First-principles data

PBEsol+DMFT predicts that a neutral Hf vacancy (V_Hf) in Hf₂Mn₃Ge (R3̄m, rhombohedral) (simulation box of 24 atoms) has a maximum dynamically screened moment of a d shell in the paramagnetic state of 0.955 Bohr magnetons and a maximum instantaneous local moment of a d shell of 2.235 Bohr magnetons.
PBEsol+DMFT predicts that Sc₅CoGa₄ (P4/mmm, tetragonal) has a maximum dynamically screened moment of a d shell in the paramagnetic state of 0.507 Bohr magnetons, a maximum instantaneous local moment of a d shell of 1.521 Bohr magnetons and a quasiparticle mass enhancement of 1.341.
PBEsol+DMFT predicts that Fe2RhPd (P4/mmm) has a maximum dynamically screened moment of a d shell in the paramagnetic state of 2.711 Bohr magnetons and a maximum instantaneous local moment of a d shell of 2.898 Bohr magnetons.
PBEsol+DMFT predicts that Mn₅ZnGa₄ (P4/mmm, tetragonal) has a maximum dynamically screened moment of a d shell in the paramagnetic state of 2.637 Bohr magnetons and a maximum instantaneous local moment of a d shell of 3.011 Bohr magnetons.
PBEsol+DMFT gives CoCu₅ (Pm, monoclinic) a maximum dynamically screened moment of a d shell in the paramagnetic state of 1.061 Bohr magnetons, a maximum instantaneous local moment of a d shell of 1.633 Bohr magnetons and a quasiparticle mass enhancement of 2.544.
PBEsol+DMFT gives the (101̄0) surface of Ag₂Cr₂TiSe₆ (P3̄1m, trigonal) (16.3 Å thick film) a maximum dynamically screened moment of a d shell in the paramagnetic state of 3.309 Bohr magnetons and a maximum instantaneous local moment of a d shell of 3.537 Bohr magnetons.
PBEsol+DMFT gives the (112̄0) surface of Co₃Al (P6̄m2, hexagonal) (3.8 Å thick film) a maximum dynamically screened moment of a d shell in the paramagnetic state of 1.456 Bohr magnetons, a maximum instantaneous local moment of a d shell of 1.819 Bohr magnetons and a quasiparticle mass enhancement of 3.343.
PBEsol+DMFT predicts that Ti-site Sc (Sc_Ti) in NiAs-type TiSe (1 out of 18) has a maximum dynamically screened moment of a d shell in the paramagnetic state of 0.337 Bohr magnetons and a maximum instantaneous local moment of a d shell of 1.681 Bohr magnetons.